Calculated properties

Crystal  Case  Functional  Remark  Result
I2 on Al-terminated Al3Ta(110)  -  rev-vdW-DF2  this method missed its lab check; some starts fell apart, so it may be short-lived  adsorption energy ΔE_ads (exothermic negative) -1.47 eV; reaction energy of formation from gaseous HI and gaseous H2 -1.45 eV
otherwise H-covered Si(001)-2×1  reaction SiH3CH3(g) → SiH3* + CH3* (dissociative adsorption) at neighbouring atoms of two dimers in one row (bare Si and bare Si), 2.36 nm² cell  transition-state theory on HSE06-D3(BJ)//r²SCAN+rVV10  r2SCAN+rVV10 missed its lab check on barriers  log10 of the surface reaction rate constant in s⁻¹, starting from the adsorbed state, at 800 °C 7.3; log10 of the surface reaction rate constant in s⁻¹, starting from the adsorbed state, at 1000 °C 8.0
amorphous HfO2 film surface with an areal OH density of 6.7/nm²  butylamine adsorbed, 1.19 nm² of surface per supercell  r²SCAN+rVV10  not checked against measurements; one patch of a glass that a learned potential made  energy change on adsorption of the intact molecule (negative if bound) -1.50 eV
aqueous cleavage of the Sb-O bond of Sb(OH)2-OSb(OH)2 (a cluster model of the native oxide of a III-V compound of Sb) by water  extra explicit H2O: 3, medium: pure water, mechanism: associative  ωB97M-V/SMD//B3LYP-D4  this method missed its lab check  electronic energy of the pre-reaction complex with respect to the separated reactants -44.8 kJ/mol; TS1 electronic energy relative to the free reactants (Sb-O bond forms) -33.7 kJ/mol; electronic energy change from the separated reactants to the first intermediate (adduct) -37.9 kJ/mol; ΔE(TS2, H transfer) relative to separated reactants 20.7 kJ/mol; electronic energy of the second intermediate (adduct) relative to the isolated reactants 16.2 kJ/mol; TS3 electronic energy relative to the sum of the isolated reactant energies (2-fold H transfer) 31.4 kJ/mol
amorphous form of InGaZnO4  In atom (neighbours O at 2.14, 2.17, 2.18, 2.18, 2.19 and 2.29 Å; nearest metal In at 3.22 Å; 3.72 Å from the defect) at interstitial H (charge 0; as H on metal; nearest metals Zn at 1.9 Å, In at 2.7 Å, Ga at 2.9 Å, Ga at 3.2 Å and In at 3.2 Å)  r²SCAN  a learned potential made the glass; the structure isn't a minimum in HSE06; this form is never the stable one in HSE06  s-like net spin within the atom's PAW radius -0.001 electrons; on-site p spin magnetisation within the PAW radius -0.001 electrons; nd↑ − nd↓ in the atom's PAW sphere 0.001 electrons
CH2CNC on Ru(10-15)  -  rev-vdW-DF2  -  net atoms-in-molecules (AIM) charge of the adsorbate -0.91 e; work function change upon adsorption at one adsorbate per 1.35 nm² 0.03 eV; largest harmonic frequency of the adsorbed species 3120 1/cm
(11-20) slab in vacuum with 5 cation layers cleaved from bulk wurtzite GaN (space group P6_3mc)  no adsorbates  r²SCAN+rVV10  not checked against measurements  mean bond distance from surface N to its 3 nearest-neighbor cations 1.87 Å; ⟨q_Bader⟩ of surface N_3c -1.53 e
4H-silicon carbide  interstitial silicon (Si(i)), minimum-energy configuration at every charge state  DD-r²SCAN  not checked against measurements  min eig(Pij), elastic dipole tensor, q = +2, EF − E_VBM = 0 (positive for expansion) 16.0 eV; intermediate principal value of the elastic dipole tensor (positive = expansive) for charge state +2, Fermi level at the VBM 16.0 eV; highest elastic dipole principal value for the defect with charge +2, Fermi level at the top of the valence band (expansion positive) 18.3 eV
gaseous IrH2F⁺  doublet, cation of: fluorodihydridoiridium  ωB97X-D3(BJ)  -  ω_1 (harmonic, 6 modes in ascending order) 542 1/cm; ω_2 (harmonic, 6 modes in ascending order) 644 1/cm; ω_3 (harmonic, 6 modes in ascending order) 775 1/cm; ω_4 (harmonic, 6 modes in ascending order) 808 1/cm; ω_5 (harmonic, 6 modes in ascending order) 2442 1/cm; ω_6 (harmonic, 6 modes in ascending order) 2482 1/cm
nitrogen dangling bond with two N–Si back bonds near the interface between SiO2 and Si3N4  in the amorphous Si3N4, 6.0 Å away from interface 2  r²SCAN  one site in one model; the glass itself may hold the carrier; the same calculation in HSE06 missed its lab check  (0/-1) charge transition level above the VBM of amorphous Si3N4 0.80 eV
pristine Mo(110)  butanethiol adsorbed, 1.12 nm² of surface per supercell  transition-state theory on r²SCAN+rVV10  -  Arrhenius desorption activation energy of the intact molecule at 250 °C 1.98 eV; log10 of the prefactor of molecular desorption in s⁻¹ at 250 °C 18.1; base-10 logarithm of the rate constant for desorption of the intact molecule in s⁻¹ at 150 °C -5.5; base-10 logarithm of the rate constant for desorption of the intact molecule in s⁻¹ at 250 °C -0.9; base-10 logarithm of the rate constant for desorption of the intact molecule in s⁻¹ at 350 °C 2.1; base-10 logarithm of the rate constant for desorption of the intact molecule in s⁻¹ at 450 °C 4.3
unsupported (100) nanosheet comprising 6 cationic layers of orthorhombic Pca21-Hf0.5Zr0.5O2  polarization along the c axis, alternating Hf/Zr layers, coverage of 1 NH3 per 26 Å² on each surface  LDA on r²SCAN+rVV10 geometries  not checked against measurements  surface energy (mean of both faces, relative to the crystal and free NH3 at 0 K) 0.70 J/m2; excess energy over the bulk monoclinic (P21/c) polymorph and free NH3 molecules at 0 K 227.9 meV per cation; parent-crystal ΔE vs. bulk monoclinic (P21/c) 43.3 meV per cation; energy of adsorption on the initially bare film, per NH3 (negative when energetically favoured) -1.793 eV